Computed values

Ti4ZrN4 [I4/m] (biaxial ε∥ = -1.5%, (001) plane) was studied in MACE-MPA-0 (machine-learned potential), where its wavenumber of the lowest-lying optical phonon at the Brillouin zone centre (negative if imaginary) equals 154.6 cm-1. ordered Mg0.5Zn0.5Te [P-4m2] (biaxial ε∥ = -2.25%, (001) plane) was studied in r²SCAN+D4, where its wavenumber of the lowest-lying optical phonon at the Brillouin zone centre (negative if imaginary) equals 41.62 cm-1, its mean clamped-ion dielectric constant equals 6.251, its polarization-averaged long-wavelength refractive index equals 2.500 and its birefringence Δn (ne − no) equals -0.014.